According to r²SCAN, hexagonal Gd5Pb3 [P6_3/mcm, No. 193] has a theoretical density of 9.56 g/cm³, a decomposition energy (negative if stable) of -34 meV/atom, a crystal binding energy relative to isolated atoms of 4.27 eV per atom and a D(E_F) of 0.30 per eV per atom.

According to r²SCAN, orthorhombic Ba10La2Cu3O6N6 [Immm, No. 71] has a theoretical density of 6.02 g/cm³, a decomposition energy (negative if stable) of 78 meV/atom, a crystal binding energy relative to isolated atoms of 4.76 eV per atom and a D(E_F) of 0.28 per eV per atom.

At the r²SCAN level, monoclinic Cs3C14 [C2/m, No. 12] shows a theoretical density of 4.22 g/cm³, a decomposition energy (negative if stable) of 58 meV/atom, a crystal binding energy relative to isolated atoms of 6.41 eV per atom and a D(E_F) of 0.24 per eV per atom.

At the r²SCAN level, MgMn4N5 [R-3m] shows a theoretical density of 5.70 g/cm³, a decomposition energy (negative if stable) of 17 meV/atom, a crystal binding energy relative to isolated atoms of 4.53 eV per atom and a D(E_F) of 0.23 per eV per atom.

According to r²SCAN, tetragonal Sr2LaIr8Ge6Si2Bi [P4/mmm, No. 123] has a theoretical density of 11.50 g/cm³, a decomposition energy (negative if stable) of 75 meV/atom, a crystal binding energy relative to isolated atoms of 5.62 eV per atom and a D(E_F) of 0.31 per eV per atom.

At the r²SCAN level, orthorhombic NbMo2Ga2B4 [Immm, No. 71] shows a theoretical density of 7.99 g/cm³, a decomposition energy (negative if stable) of 21 meV/atom, a crystal binding energy relative to isolated atoms of 5.83 eV per atom and a D(E_F) of 0.23 per eV per atom.

According to GGA-PBEsol, tetragonal HfZr2Pd2 [P4/nmm, No. 129] has a theoretical density of 10.18 g/cm³, a decomposition energy (negative if stable) of 20 meV/atom and a D(E_F) of 0.65 per eV per atom.

At the r2SCAN+rVV10 level, orthorhombic Tl2MgS2 [Ibam, No. 72] shows a theoretical density of 6.19 g/cm³, a decomposition energy (negative if stable) of 117 meV/atom and a crystal binding energy relative to isolated atoms of 3.35 eV per atom.